- CaPdSb2 (Cmcm): r²SCAN+rVV10 magnitude of the Pd quadrupole coupling constant 64.7 MHz, highest NQR transition frequency for Pd 19.2 MHz